Simulation summary

We ran DFT-HSE06 on HfPtPdCu in I-4m2 and found that its DOS near E_F (about ±0.2 eV) is 0.298 states/eV per atom and its mean magnitude of the group velocity on the Fermi surface is 6.731 10⁵ m/s. When AuAgBi4 in P4/mmm is calculated with optB86b-vdW, the DOS near E_F (about ±0.2 eV) is 0.321 states/eV per atom.